Compound  Symmetry  Theory  Result
Ba2Au3Zn4In  P-4m2  r²SCAN  average Ba Bader charge 1.30 e; average Au Bader charge -1.03 e; average Zn Bader charge 0.13 e; average In Bader charge -0.06 e
YSe2  P4/nmm  r²SCAN  average Y Bader charge 1.95 e; average Se Bader charge -0.98 e
Ta3VMo2  P4/mmm  r²SCAN  average Ta Bader charge 0.33 e; average V Bader charge 0.27 e; average Mo Bader charge -0.63 e
Ag2HgIrF8  P2/m  r²SCAN  average Ag Bader charge 0.86 e; average Hg Bader charge 1.29 e; average Ir Bader charge 2.13 e; average F Bader charge -0.64 e
Sr2MgIn8  P4/mmm  r²SCAN  average Sr Bader charge 1.26 e; average Mg Bader charge 1.47 e; average In Bader charge -0.50 e
BiTeO4  C2  r²SCAN  average Bi Bader charge 2.05 e; average Te Bader charge 2.93 e; average O Bader charge -1.24 e
Ti3SiN2  P63/mmc  r²SCAN  average Ti Bader charge 1.60 e; average Si Bader charge -1.14 e; average N Bader charge -1.83 e
C20H14N4  P-1  r2SCAN+rVV10  average C Bader charge 0.20 e; average H Bader charge 0.09 e; average N Bader charge -1.32 e
Y2Mg2Cu3  C2/m  r²SCAN  average Y Bader charge 1.33 e; average Mg Bader charge 1.40 e; average Cu Bader charge -1.82 e
VNi4Al3  P4/mmm  r²SCAN  average V Bader charge 1.08 e; average Ni Bader charge -1.60 e; average Al Bader charge 1.77 e
Rb2CuCl7  I4/mmm  r2SCAN+rVV10  average Rb Bader charge 0.90 e; average Cu Bader charge 1.00 e; average Cl Bader charge -0.40 e
TiPd4Al5  P4/mmm  r²SCAN  average Ti Bader charge 0.79 e; average Pd Bader charge -1.84 e; average Al Bader charge 1.32 e
LiGeVO5  P21/m  r²SCAN  average Li Bader charge 0.91 e; average Ge Bader charge 2.50 e; average V Bader charge 2.34 e; average O Bader charge -1.15 e
HfMn2  P63/mmc  r²SCAN  average Hf Bader charge 1.15 e; average Mn Bader charge -0.58 e
LiAgF2  C2/m  r²SCAN  average Li Bader charge 0.92 e; average Ag Bader charge 0.66 e; average F Bader charge -0.79 e
ScCoZn11  C2/m  r²SCAN  average Sc Bader charge 1.55 e; average Co Bader charge -0.35 e; average Zn Bader charge -0.11 e
TiTa2W2Mo4  C2/m  r²SCAN  average Ti Bader charge 1.22 e; average Ta Bader charge 0.59 e; average W Bader charge -0.55 e; average Mo Bader charge -0.32 e
K3AuSe2  R-3c  r2SCAN+rVV10  average K Bader charge 0.80 e; average Au Bader charge -0.31 e; average Se Bader charge -1.04 e
Mg3NiIn  C2/m  r²SCAN  average Mg Bader charge 1.37 e; average Ni Bader charge -2.98 e; average In Bader charge -1.12 e
MnHfV2O6  P1  r2SCAN+U  average Mn Bader charge 1.54 e; average Hf Bader charge 2.66 e; average V Bader charge 1.95 e; average O Bader charge -1.35 e
K3Mn2Cl7  I4/mmm  r2SCAN+U+rVV10  average K Bader charge 0.88 e; average Mn Bader charge 1.46 e; average Cl Bader charge -0.80 e
Ag3PdCl8  R-3m  r2SCAN+rVV10  average Ag Bader charge 0.71 e; average Pd Bader charge 1.05 e; average Cl Bader charge -0.40 e
SrY3Ru  P63/mmc  r²SCAN  average Sr Bader charge 1.01 e; average Y Bader charge 0.58 e; average Ru Bader charge -2.73 e
K2CeSb2S6  C2/m  r2SCAN+rVV10  average K Bader charge 0.82 e; average Ce Bader charge 1.94 e; average Sb Bader charge 1.32 e; average S Bader charge -1.04 e